{"formula": "Ag2Ni3Sn2", "sg": "C2/m", "xc": "PBE", "E_f [eV/atom]": 0.05}
{"formula": "rutile GeO2", "sg": "P42/mnm", "case": "(001) surface, 7.2 Å film", "xc": "PBEsol", "surface formation energy [J m-2]": 2.38}